HSE06 on r2SCAN geometries run on Ga2O3 with an amorphous structure, Ga atom (bonded to 5 O at 1.87 to 2.02 Å), defect-free, quenched sample 5 (remark: such values missed their lab check; a learned potential made the glass) finished: ⁷¹Ga QCC (C_Q) = 11.7 MHz
r2SCAN+rVV10 run on OH-covered a-SiO2 with 4.1 OH nm⁻², reaction O-H* + O-Sb(NMe2)2* → (O)2Sb(NMe2)* + HNMe2 (later ligand exchange; following O-H* + Sb(NMe2)3 → O-Sb(NMe2)2* + HNMe2; the grafted Sb is bonded to one O of the surface), 1.45 nm² cell (remark: may be largely strain; one patch of a glass that a learned potential made) finished: Sb-O internuclear distance across the new bond in the optimized product structure = 2.01 angstrom
HSE06 on r2SCAN+rVV10 geometries run on antiparallel bilayer of H-WTe2 on SnS2 in AbC BaB stacking, sites lettered from the bottom, anions in capitals, strained to a common lattice (remark: not checked against measurements; rough, as the gap is nearly or fully closed) finished: calculated electronic band gap = 0.15 eV
rev-vdW-DF2 run on dissociation of adsorbed CpH into adsorbed Cp and H on the Al-terminated NiAl(100) surface finished: length of the breaking C-H bond in the transition state = 1.65 angstrom, magnitude of the imaginary vibrational wavenumber at the saddle point, slab kept rigid = 658 cm-1, total net Bader charge of the adsorbed species in the TS geometry = -1.50 e, change in forward activation energy on including zero-point energy = -0.14 eV
HSE06 run on Cl-for-O substitution in amorphous Ga-Zn oxide with 1 Ga to every 2 Zn, at an O site originally bonded to Zn at 1.90 Å, Zn at 1.92 Å, Zn at 1.95 Å, Zn at 2.04 Å (remark: a learned potential made the glass; not checked against measurements; one site in one model; may include the glass's own relaxation; includes a lasting rearrangement of the glass) finished: Fermi level, counted upwards from the conduction band minimum, at which the ion takes two electrons and parts into a neutral O vacancy and a distant ion (charge +1) = -0.33 eV
PBEsol on rescaled r2SCAN geometries run on Pt2Al3 in P-3m1, free-standing 0.98 nm diameter [2-1-10] nanowire, 20 atoms per repeat, as Al12Pt8, 300 K, current along the wire (remark: not checked against measurements; partly reconstructed from the ideal cut) finished: Sharvin conductance = 8.07 G₀, ballistic conductance per unit cross-sectional area = 0.828 ×10¹⁵ S/m², ballistic conductance per unit area relative to bulk = 1.71, σ/σ_bulk (same constant τ) = 1.06
r2SCAN+rVV10 run on Ru(10-10) with 6.5×10¹⁴ cm⁻² Cl adsorbed on the terrace, etch step *RuO2Cl + *Cl → RuO2Cl2(g) (the Ru is an adatom, and takes Cl from the terrace), 0.92 nm² cell (remark: not checked against measurements; a higher saddle may lie on the way; r2SCAN+rVV10's magnetism here may be an artefact; the saddle may be that of another motion) finished: barrier height = 0.78 eV, overall activation barrier including product desorption (maximum energy increase from any state to a subsequent one) = 6.17 eV
r2SCAN+rVV10//rev-vdW-DF2 run on reaction H2* → 2 H* on Si-terminated MnP-type RhSi(011) (axes b < a < c) precovered with 18.9 F per nm², 1.58 nm² cell (remark: not checked against measurements; the surface itself rearranges; the layer rearranges into a lower form than its reference; an adsorbed state may be short-lived; the layer has a lower arrangement that the search missed; may include a further rebuilding of the surface) finished: energy of reaction with all species adsorbed separately = 2.78 eV